DFT results

ordered Hf₀.₄Zr₀.₆N (space group No. 71) / PET-OMat-S (machine-learned potential) / shear modulus (Hill average): 131.3 GPa / Young's modulus (Hill average): 333.7 GPa / Poisson's ratio (Hill average): 0.270 / longitudinal speed of sound in a polycrystal: 6.545 km/s / transverse speed of sound in a polycrystal: 3.672 km/s / elastic Debye temperature: 532.2 K
In4Al4P4Sb3As (space group Cm) / SevenNet-l3i5 (machine-learned potential) / shear modulus (Hill average): 25.45 GPa / Young's modulus (Hill average): 65.94 GPa / highest zone-centre vibration of the computed cell: 373.8 cm⁻¹ / energy of mixing from InAlPAs and InAlPSb in the Pm structure: -2.549 meV/atom / Poisson's ratio (Hill average): 0.295 / Vickers hardness (empirical estimate): 3.843 GPa
CoPt2Ni (space group Pmmm) / PET-OMat-S (machine-learned potential) / shear modulus (Hill average): 94.01 GPa / Young's modulus (Hill average): 242.0 GPa / Poisson's ratio (Hill average): 0.287 / longitudinal speed of sound in a polycrystal: 4.469 km/s / transverse speed of sound in a polycrystal: 2.442 km/s / elastic Debye temperature: 341.6 K
Mg₃SiO₅ (space group No. 129) / rigid-ion Morse (force field) / shear modulus (Hill average): 71.00 GPa / Young's modulus (Hill average): 183.3 GPa / elastic constant C11: 259.7 GPa / elastic constant C12: 70.85 GPa / elastic constant C13: 118.2 GPa / elastic constant C33: 185.5 GPa